r²SCAN-D4/SMD//B3LYP-D4 run on HCl attack on a Sc(OH)F(H2O)-OSc(OH)2(H2O) cluster representing Sc2O3 with Sc–O bond rupture in aqueous medium, 3 further explicit waters, etchant at 1 mol/L, its parts already together, a path on which the metal first binds the new group (remark: this method missed its lab check; the metal has fewer neighbors than in many solids, so may react far more easily than its film; the metal may hold too few waters; ωB97M-V's barriers on metals are below measured ones; forms with a further bridge, which can be much lower, were left out) finished: Gibbs energy barrier at 25 °C (largest rise from the reactants or any minimum reached first) = 50.5 kJ/mol, log10 of the Eyring rate per bond in s⁻¹ (25 °C, 1 mol/L of preassociated etchant) = 4.0
ωB97M-V/C-PCM//B3LYP-D4 run on aqueous Si–Ge oxidation reaction between H2O2 and the SiH(OH)2–GeH3 molecular cluster model of SiGe, 3 further explicit waters, etchant at 1 mol/L, multistep oxidation (remark: this method missed its lab check; ωB97M-V's barriers for Ge and SiGe are far above those from measured etch rates) finished: Gibbs energy barrier at 25 °C (largest rise from the reactants or any minimum reached first) = 89.3 kJ/mol, log10 of the Eyring rate per bond in s⁻¹ (25 °C, 1 mol/L of etchant) = -2.9